Calculated properties

Calculations on Sr2Pt3Si5 in Ibam with DFT (r2SCAN) yield a principal EFG component Vzz at the Sr site of 2.64 ×10²¹ V/m², an EFG asymmetry parameter η at the Sr site of 0.81, a Sr quadrupolar coupling magnitude of 19.5 MHz and a highest zero-field quadrupole resonance frequency of the Sr nuclei of 3.06 MHz.